First-principles data

Compound & Space group & System & Theory & Result \\
\hline
CGeSi3 & #166 & - & PBEsol & C33 256.7 GPa; C44 56.26 GPa; Poisson's ratio (Voigt–Reuss–Hill average) 0.231; isotropic aggregate V_P 7.447 km/s; speed of sound (shear waves, polycrystal) 4.404 km/s; Debye characteristic temperature from elastic data 564.8 K \\
TlCdSbCl6 & P312 & (11-20) surface, 6.8 Å film & PBEsol & CBM depth below vacuum 3.5 eV \\